DFT results

## B2 Cr1 O6 Sc1 (R-3)
r2SCAN+U results
ρ_calc: 3.81 g/cm^3
formation energy with respect to competing phases: 2 meV per atom

## C1 Sn1 Zr3 (Pm-3m)
r2SCAN+rVV10 results
ρ_calc: 7.12 g/cm^3
formation energy with respect to competing phases: 176 meV per atom
cohesion energy: 6.47 eV atom⁻¹
density of states at the Fermi level: 0.71 per eV per atom

## In2 La1 Pd4 (I4/mmm)
r2SCAN results
ρ_calc: 9.78 g/cm^3
formation energy with respect to competing phases: 0 meV per atom
cohesion energy: 4.34 eV atom⁻¹
density of states at the Fermi level: 0.44 per eV per atom

## Ba1 O4 Sn3 (P-3m1)
r2SCAN results
ρ_calc: 4.94 g/cm^3
formation energy with respect to competing phases: 216 meV per atom
cohesion energy: 4.57 eV atom⁻¹

## Fe1 Ga8 Zr2 (P4/mmm)
r2SCAN results
ρ_calc: 7.30 g/cm^3
formation energy with respect to competing phases: 19 meV per atom
cohesion energy: 3.91 eV atom⁻¹
density of states at the Fermi level: 0.46 per eV per atom

## PdRh2Se4 (C2/m)
r2SCAN results
ρ_calc: 7.73 g/cm^3
formation energy with respect to competing phases: 47 meV per atom
cohesion energy: 4.01 eV atom⁻¹
density of states at the Fermi level: 0.52 per eV per atom

## Pd1 Ti3 Zn2 (P4mm)
r2SCAN+rVV10 results
ρ_calc: 6.90 g/cm^3
formation energy with respect to competing phases: 23 meV per atom
cohesion energy: 4.11 eV atom⁻¹
density of states at the Fermi level: 0.51 per eV per atom

## Cu1 Ni1 Si2 U1 (I-4m2)
r2SCAN results
ρ_calc: 9.02 g/cm^3
formation energy with respect to competing phases: 20 meV per atom
cohesion energy: 5.22 eV atom⁻¹
density of states at the Fermi level: 0.77 per eV per atom

## Rh1 Sb1 Sc1 (F-43m)
r2SCAN results
ρ_calc: 7.21 g/cm^3
formation energy with respect to competing phases: -100 meV per atom
cohesion energy: 5.04 eV atom⁻¹
density of states at the Fermi level: 0.86 per eV per atom

## C2 Hf8 O1 (C2/m)
r2SCAN results
ρ_calc: 12.81 g/cm^3
formation energy with respect to competing phases: 84 meV per atom
cohesion energy: 7.15 eV atom⁻¹
density of states at the Fermi level: 0.37 per eV per atom

## MgZnSi2As4 (I-4)
r2SCAN+rVV10 results
ρ_calc: 4.16 g/cm^3
formation energy with respect to competing phases: 14 meV per atom
cohesion energy: 3.50 eV atom⁻¹

## Nd1 O32 Zr15 (P1)
PBE0 results
ρ_calc: 5.85 g/cm^3
formation energy with respect to competing phases: 46 meV per atom